r2SCAN meta-GGA predicts that AlAu4Ba2Ge3 [P-4m2] has a unscreened plasma energy of free electrons of 4.65 eV, a least unscreened plasma energy over polarisations of 3.80 eV, a lowest plasmon of 11.90 eV, a plasmonic quality −ε1/ε2 at 633 nm of 0.08, a sunlight absorbed by an opaque piece of 41 % and a daylight through a 10 nm film of 30 %.
r²SCAN+U predicts that VZnSi2O6 [C2/c] has a quadrupole coupling size (V) of 2.52 MHz, a highest NQR line (V) of 0.524 MHz, a field gradient Vzz (Si) of -2.49 ×10²¹ V/m² and a field gradient's asymmetry (Si) of 0.31.
r²SCAN+U gives AlFeF5 [Immm] a largest spin moment within a sphere of 3.42 μB.
r²SCAN + spin-orbit coupling predicts that Ca2ZnHfS5 [Cmc21] has a valence spin splitting of 0.00 meV, a valence spin splitting coefficient α of 0.06 eV Å and a conduction spin splitting of 0.00 meV.
r2SCAN meta-GGA gives PaBa3F10 [Cmcm] a volume of 16.9 Å³/atom.
r²SCAN+rVV10 predicts that YbO2H2Cl [P21/m] has an energy of formation of -2.16 eV/atom.
r²SCAN+rVV10 predicts that the 197Au Mössbauer spectrum of CsAuCl3 [Pm-3m] has a quadrupole splitting (Au) of 0.00 mm/s.
r2SCAN meta-GGA gives RbK2AgO2 [Pnnm] a mean Bader charge (Rb) of 0.80 e, a mean Bader charge (K) of 0.79 e, a mean Bader charge (Ag) of 0.21 e and a mean Bader charge (O) of -1.29 e.
r²SCAN+rVV10 shifted to the HSE06 gap gives Ba2SiSe2S2 [P21/m] a refractive index at 589 nm (at 31° from a) of 2.35, a refractive index at 589 nm (at 11° from c) of 2.36 and a refractive index at 589 nm (along b) of 2.39.
HSE06 hybrid DFT predicts that Sn2CdBeAs4 [I-4] has a calculated band gap of 0.84 eV.
r2SCAN meta-GGA predicts that SnPt2Ti2Ge [Pm] has an electron density of states mass of 1.4 m_e, an effective density of conduction states at 300 K of 4e+19 per cm³, a distance to the next conduction band of 0.00 eV, a hole mass of 1.2 m_e, a hole density of states mass of 3.4 m_e and an effective density of valence states at 300 K of 1.6e+20 per cm³.
r²SCAN+rVV10 shifted to the HSE06 gap predicts that C24H32Lu2O22 [P-1] has a refractive index at long wavelengths of 1.72, an electronic permittivity of 2.95, a refractive index at 589 nm of 1.76, a birefringence at long wavelengths of 0.279, a birefringence at 589 nm of 0.329 and a Abbe number of 22.